DFT results

We ran GGA-PBEsol on a Hg atom occupying a Zn lattice site (Hg<sub>Zn</sub>) in ordered Cd<sub>0.5</sub>Zn<sub>0.5</sub>Te in P3m1, No. 156 (1-in-9 replacement) and found that its ΔE<sub>sub</sub> is 0.45 eV.